Computed values

When wurtzite Al₀.₆₇Sc₀.₃₃N containing 4.17 at.% yttrium relative to total cations (stress-free, Al₃₀Sc₁₆Y₂N₄₈ SQS supercell, one configuration) is calculated with r2SCAN+rVV10, the longitudinal sound speed along c at open circuit is 8.50 km/s.